Simulation summary

N substituting for O in 2H-CuGaO2 in P63/mmc (1 in 16) was studied in r2SCAN, where its net spin moment of the cell equals 1 μB and its largest spin moment on one atom equals 0.167 μB. Within LAK, N substituting for O (site 3 of 6) in Al3GaO6 in Cm (1 in 24) is found to have a net spin moment of the cell of 1 μB and a largest spin moment on one atom of 0.523 μB. Within PBE, the neutral Sb vacancy (VSb) in alpha-caesium antimony chloride in P321, trigonal (supercell size: 28 atoms) is found to have a net spin moment of the cell of 1.001 μB and a largest spin moment on one atom of 0.375 μB. The neutral Nb vacancy (VNb) in NbTaLi2O6 in R3, rhombohedral (supercell size: 40 atoms) was studied in revPBE, where its net spin moment of the cell equals 5 μB and its largest spin moment on one atom equals 0.945 μB. Within BLYP, Sb substituting for Ge in Ni2GeO4 in Fd-3m (1 in 4) is found to have a net spin moment of the cell of 15.06 μB and a largest spin moment on one atom of 1.515 μB. The neutral N vacancy (VN) (next to 1 Al, 2 Ga and 1 In) in AlGaInN3 in Cm, monoclinic (supercell size: 36 atoms) was studied in PBE (remark: doubtful), where its net spin moment of the cell equals 0.406 μB and its largest spin moment on one atom equals 0.053 μB. A neutral Y vacancy in YNiO3 in Pnma (40-atom cell) was studied in r2SCAN, where its net spin moment of the cell equals 5 μB and its largest spin moment on one atom equals 0.794 μB. Sn substituting for Sb in LiZnSb in F-43m (1 in 8) was studied in LDA (remark: doubtful), where its net spin moment of the cell equals 0.005 μB and its largest spin moment on one atom equals 0.001 μB. Within PBE, a vanadium-for-Mo substitution in MoWO6 in P4mm, tetragonal (1 of 4 replaced) (remark: doubtful) is found to have a net spin moment of the cell of 0.107 μB and a largest spin moment on one atom of 0.007 μB. The neutral N self-interstitial (N(i)) in AlIn2ScN4 in Cmmm, orthorhombic (supercell size: 32 atoms) was studied in PBEsol (remark: doubtful), where its net spin moment of the cell equals 0.495 μB and its largest spin moment on one atom equals 0.061 μB. Within r2SCAN, a Pb-for-Pt substitution (PbPt) in PdPtFe6 in P4/mmm, tetragonal (1 of 4 replaced) (remark: doubtful) is found to have a net spin moment of the cell of 72.48 μB. Cl substituting for O (site 1 of 3) in Ta2O5 in Cmmm (5% Cl) was studied in r2SCAN (remark: doubtful: the moment doesn't fit the electron count, so bands are partly filled on this k-mesh), where its net spin moment of the cell equals 0.874 μB and its largest spin moment on one atom equals 0.276 μB. Within PBE, a N-for-O substitution (NO) in siderite (iron(II) carbonate) (with 16.7% nitrogen) is found to have a net spin moment of the cell of 8.784 μB and a largest spin moment on one atom of 3.766 μB. Within PBEsol, a Ge-for-P substitution (GeP) (next to 3 Ba and 6 Li) in BaLiP in P31m, trigonal (1 of 9 replaced) is found to have a net spin moment of the cell of 0.926 μB and a largest spin moment on one atom of 0.200 μB. Within HSE06, a neutral Sb antisite on the Al site (SbAl) (next to 1 As and 3 Sb) in Al2AsSb in P3m1, trigonal (supercell size: 36 atoms) is found to have a net spin moment of the cell of 0.000 μB and a largest spin moment on one atom of 0.000 μB. Within r2SCAN+D3(BJ), a Hg-for-Ga substitution (HgGa) (site 1 of 3) in AlGa3O6 in R3, rhombohedral (1 of 12 replaced) is found to have a net spin moment of the cell of 1 μB and a largest spin moment on one atom of 0.181 μB. Ge substituting for P in Al3PAs2 in P3m1 (1 in 4) was studied in PBEsol0 (remark: doubtful), where its net spin moment of the cell equals 0.500 μB and its largest spin moment on one atom equals 0.114 μB. Within HSE06, a Sb-for-Si substitution (SbSi) in willemite-II trisilicon tetranitride (with 8.33% antimony) (remark: doubtful) is found to have a net spin moment of the cell of 0.996 μB. The neutral Bi vacancy (VBi) in NaBiTi2O6 (NBT) in R3, rhombohedral (supercell size: 40 atoms) was studied in AM05+U, where its net spin moment of the cell equals 0.996 μB and its largest spin moment on one atom equals 0.167 μB. Within PBEsol, a N-for-O substitution (NO) in alpha-quartz silicon(IV) oxide (with 16.7% nitrogen) is found to have a net spin moment of the cell of 1 μB. The neutral N vacancy (VN) (site 1 of 2) in β-NaFeO2-type magnesium silicon nitride (supercell size: 32 atoms) was studied in PBE+D3, where its net spin moment of the cell equals 1 μB and its largest spin moment on one atom equals 0.258 μB. A Ni-for-Zn substitution (NiZn) in ZnMgO2 in R-3m, rhombohedral (1 of 7 replaced) was studied in revPBE, where its net spin moment of the cell equals 2 μB and its largest spin moment on one atom equals 1.551 μB. Within AM05, an Au-for-Mg substitution (AuMg) (site 3 of 3) in ZnMg2O3 in P-6m2, hexagonal (1 of 16 replaced) is found to have a net spin moment of the cell of 1 μB and a largest spin moment on one atom of 0.428 μB. The neutral Hf vacancy (VHf) in HfTiO4 (hafnium titanate) in P21/m, monoclinic (supercell size: 24 atoms) was studied in PBE+rVV10L (remark: doubtful: the run may have ended in a false, metastable or unconverged electronic or spin state), where its net spin moment of the cell equals 0.002 μB and its largest spin moment on one atom equals 0.000 μB. Within PBE, a neutral F vacancy in RbBiF6 in R-3 (under +2% of biaxial strain in the (0001) plane, 24-atom cell) is found to have a net spin moment of the cell of 1 μB and a largest spin moment on one atom of 0.170 μB. Within LDA, the neutral Ti self-interstitial (Ti(i)) in TiSi3C4 in P3m1, trigonal (supercell size: 32 atoms) is found to have a net spin moment of the cell of 0.000 μB and a largest spin moment on one atom of 0.000 μB. Se substituting for Br (5-fold site) in tetragonal CsAuBr3 perovskite in I4/mmm (1 in 18) was studied in PBE, where its net spin moment of the cell equals 1 μB and its largest spin moment on one atom equals 0.386 μB. Within r2SCAN, the neutral Ga vacancy (VGa) in AlGaO3 in R32, rhombohedral (supercell size: 40 atoms) is found to have a net spin moment of the cell of 3 μB and a largest spin moment on one atom of 0.467 μB. Within mBJ, the neutral Ti self-interstitial (Ti(i)) in TiMg2GeO6 in R3, rhombohedral (supercell size: 40 atoms) is found to have a net spin moment of the cell of 2 μB and a largest spin moment on one atom of 0.611 μB. A C-for-N substitution (CN) in ZnBa2N2 in Immm, orthorhombic (10% C-doped, under -1% (100) epitaxial strain) was studied in rSCAN, where its net spin moment of the cell equals 1 μB and its largest spin moment on one atom equals 0.367 μB. A neutral C interstitial in 15R-SiC in R3m (40-atom cell) was studied in PBE (remark: doubtful: the moment doesn't fit the electron count, so bands are partly filled on this k-mesh), where its net spin moment of the cell equals 0.998 μB and its largest spin moment on one atom equals 0.522 μB. Within LDA, a Sn-for-Ga substitution (SnGa) in Al2GaN3 in P3m1, trigonal (1 of 4 replaced) (remark: doubtful) is found to have a net spin moment of the cell of 0.411 μB and a largest spin moment on one atom of 0.030 μB.